First-principles data

formula & symmetry & case & method & remark & result \\
\hline
In4P3As & Cm & +1.5% biaxial strain parallel to (001), zero out-of-plane strain & HSE06@PBE & - & computed smallest direct gap 0.770 eV \\
ZnSiN2 & R3m & - & LDA (VWN) & - & average electron effective mass 0.22 m₀ \\
α-Sn & - & -1.5% biaxial strain parallel to (001) & GFN1-xTB (tight binding) & - & lowest ω_opt(Γ) (< 0 if imaginary) 214.1 cm⁻¹ \\
β-LiAl & Fd-3m & +2% biaxial strain parallel to (111), zero out-of-plane strain & DFT (PBEsol) & without LO-TO splitting & maximum zone-center phonon frequency (no LO-TO splitting) 371 cm⁻¹ \\
SnWO5 & I4mm & - & DFT (PBE) & - & average electron effective mass 0.91 m₀ \\
HfSi5N8 & Pm & - & SevenNet-l3i5 (machine-learned potential) & - & lowest ω_opt(Γ) (< 0 if imaginary) 54.34 cm⁻¹ \\
Cu5Ge2 & R-3m & -1.2% biaxial strain parallel to (0001) & DFT (PBE) & - & out-of-plane strain ε_⊥ for the (0001) orientation 0.854 % \\
Ge7C & P3m1 & - & r2SCAN meta-GGA & doubtful: the k-mesh, or the interpolation on it, may be too coarse & average DOS within approximately ±0.2 eV of the Fermi level 0.062 states/eV per atom \\
WMoO6 & Cmm2 & - & DFT (PBE) & doubtful & average electron effective mass 0.44 m₀ \\
Sc2GeSiO7 & Cm & - & DFT (PBE) & - & bulk modulus B_0 144 GPa \\
YNbO4 & P-4m2 & - & revPBE & - & reciprocal of the direction-averaged inverse hole effective mass 1.425 m₀ \\
Sr2ZrTiO6 & Amm2 & - & SevenNet-l3i5+D3(BJ) (machine-learned potential) & without LO-TO splitting & maximum zone-center phonon frequency (no LO-TO splitting) 759 cm⁻¹ \\
TaZrCu & I4mm & - & MACE-MPA-0 (machine-learned potential) & - & volume per atom 18 A^3/atom \\
In2Te3 & - & free-standing 2D crystal, using the Sb2Te3 cell parameters & HSE06+D3(BJ) & - & computed energy band gap 1.4 eV \\
Li2TiMoO6 & R3 & - & DFT (PBE) & - & lowest ω_opt(Γ) (< 0 if imaginary) 153.2 cm⁻¹; mean electronic dielectric constant ε_∞ 5.767; static refractive index n(0) averaged over directions 2.401; birefringence (n_e − n_o) -0.124 \\
V4N & Pm-3m & - & SevenNet-0 (machine-learned potential) & - & G_Hill 60.23 GPa; E_VRH 170.1 GPa; c11 433.6 GPa; c12 267.4 GPa; c44 48.45 GPa \\